Simulation summary

tetragonal MgF2, substitutional iridium on the magnesium site / G0W0 from r2SCAN + r2SCAN relaxation energies (remark: spin-orbit coupling matters here, and is left out; less sure for a partly filled d or f shell; a charge may not be stable; an unsure finite-size correction; the host's gap may be too narrow; not converged with the cell's size; not checked against measurements) / (2-/3-) charge transition level above the VBM: 11.51 eV
zinc-blende InP (space group F-43m), Rh on In's site, in its lowest form at each charge / DFT (r2SCAN) (remark: the spin is unsure) / (0/-) charge transition level above the VBM: 0.68 eV / ∂(ε(0/-1) − E_VBM)/∂P: 10 meV/GPa / d[E_C − ε(0/-1)]/dP: 75 meV/GPa; vs observed: InP (F-43m): defect level above the valence band = 0.73 eV (for Rh, single acceptor, substitutional on cation site, hole trap, approximate, deep level transient spectroscopy)
4H-SiC (space group P63mc), Sc on Si's site next to interstitial F, in its lowest form at each charge / DD-r2SCAN (remark: not checked against measurements) / (0/2-) charge transition level above the VBM: 1.68 eV / ∂(ε(0/-2) − E_VBM)/∂P: -5 meV/GPa / d[E_C − ε(0/-2)]/dP: 8 meV/GPa
ordered Hf0.5Zr0.5O2 (space group Pc, #7), substitutional carbon on the oxygen site paired with substitutional carbon on the oxygen site, an ordered alloy, in its lowest form at each charge / DFT (r2SCAN) (remark: its two charges lie on unlike sites or axes; not checked against measurements) / (0/2-) charge transition level above the VBM: 3.26 eV / ∂(ε(0/-2) − E_VBM)/∂P: -1 meV/GPa / d[E_C − ε(0/-2)]/dP: 14 meV/GPa
interstitial Sn in amorphous SiBCN containing 8% H, mean over cells' lowest sites / r2SCAN+rVV10 on r2SCAN geometries (remark: not checked against measurements; the glass is a bond-switching model; the guest binds to a flaw of the glass in some cells; a charge between them is left out, as it didn't stay on the guest; inside a band) / (4+/2+) charge transition level above the VBM: -0.48 eV
rutile TiO2, substitutional mercury on the titanium site, net spin 1 μB at charge -1 and 0 μB at charge -2 / DFT (r2SCAN) (remark: one charge is never the lowest (negative U); depends on the cell's size; this method missed its lab check) / (-/2-) charge transition level above the VBM: 0.29 eV / (-/2-) charge transition level below the CBM: 1.93 eV
wurtzite AlN, substitutional sulfur on the nitrogen site paired with substitutional titanium on the aluminum site, in its lowest form at each charge / hybrid DFT (HSE06) (remark: the pair may not be bound; not checked against measurements) / (2+/+) charge transition level above the VBM: 2.56 eV / ∂(ε(+2/+1) − E_VBM)/∂P: 8 meV/GPa / d[E_C − ε(+2/+1)]/dP: 36 meV/GPa
bixbyite In2O3, substitutional gallium on the indium site paired with an indium vacancy, in its lowest form at each charge / DFT (r2SCAN) (remark: not checked against measurements) / (0/-) charge transition level above the VBM: 1.39 eV / ∂(ε(0/-1) − E_VBM)/∂P: -13 meV/GPa / d[E_C − ε(0/-1)]/dP: 47 meV/GPa
galena (PbS) (space group Fm-3m), Gd on Pb's site / HSE06 + a hydrogenic model with r2SCAN's band mass (remark: spin-orbit coupling matters here, and is left out; this method missed its lab check; 4f levels left out) / (+/0) charge transition level above the VBM: 0.80 eV / (+/0) charge transition level below the CBM: 0.00 eV
ordered AlSb0.5As0.5 (space group P-4m2, #115), substitutional iridium on the aluminum site, an ordered alloy / r2SCAN+rVV10 with HSE06 band edges (remark: spin-orbit coupling matters here, and is left out; less sure for a partly filled d or f shell; a charge may not be stable) / (2+/+) charge transition level above the VBM: 0.08 eV / (2+/+) charge transition level below the CBM: 1.25 eV / (0/-) charge transition level above the VBM: 1.22 eV / (0/-) charge transition level below the CBM: 0.11 eV
BiSbTe3 (space group P2/m), C on Te's site, an ordered alloy, on the 1a site with 4 Sb + 2 Bi neighbours at a mean 3.21 Å / DD-RSH-CAM + a hydrogenic model with r2SCAN's band mass (remark: an unsure finite-size correction; spin-orbit coupling matters here, and is left out; this method missed its lab check) / (0/-) charge transition level above the VBM: 0.00 eV / (0/-) charge transition level below the CBM: 0.47 eV / (-/2-) charge transition level above the VBM: 0.00 eV / (-/2-) charge transition level below the CBM: 0.47 eV
Zn4SeS3 (space group P-43m), Ba on Zn's site, an ordered alloy / r2SCAN with HSE06 band edges + a polaron self-interaction correction (remark: the host's gap may be too narrow) / (+/0) charge transition level above the VBM: 0.14 eV / (+/0) charge transition level below the CBM: 2.89 eV
cubic Y2O3 (space group Ia-3), vacancy of Y, on the Y site with 6 O neighbours at a mean 2.28 Å, net spin 3 μB at charge +2 and 2 μB at charge +1 / HISS (remark: the spin is unsure; this method missed its lab check) / (2+/+) charge transition level above the VBM: 1.31 eV / (2+/+) charge transition level below the CBM: 5.11 eV
3C-GaP, substitutional cadmium on the gallium site paired with a gallium vacancy, in its lowest form at each charge / DFT (r2SCAN) (remark: the pair may not be bound; not checked against measurements) / (2-/3-) charge transition level above the VBM: 0.99 eV / ∂(ε(-2/-3) − E_VBM)/∂P: 43 meV/GPa / d[E_C − ε(-2/-3)]/dP: -62 meV/GPa
tetragonal PbTiO3 (space group P4mm), Rh on Ti's site / r2SCAN with HSE06 band edges (remark: less sure for a partly filled d or f shell; a charge may not be stable; the host's gap is unsure) / (2+/+) charge transition level above the VBM: 0.17 eV / (2+/+) charge transition level below the CBM: 2.89 eV
c-BN, substitutional platinum on the boron site / hybrid DFT (HSE06) (remark: spin-orbit coupling matters here, and is left out; less sure for a partly filled d or f shell; the host's gap may be too narrow) / (-/2-) charge transition level above the VBM: 4.74 eV / (-/2-) charge transition level below the CBM: 1.05 eV